First-principles data

AuNb3N in Pm-3m by GGA-PBEsol -> incompressibility 238 GPa
GaRhZnTi in I-4m2 by r²SCAN -> ΔH_f -0.57 eV atom⁻¹